DFT results

Compound	Symmetry	Method	Calculated band gap [eV]
SrI2	P21/c	HSE	4.9